Computed values

r²SCAN gives an O vacancy near the interface of SiO2 on Si3N4 (model 2) (interface 1, depth 4.2 Å into a-SiO2, 2 silicon neighbors) (remark: one site in one model; shallow levels aren't counted) a thermodynamically stable charge state for all Fermi levels in the gap of amorphous Si3N4 of 0.00 e.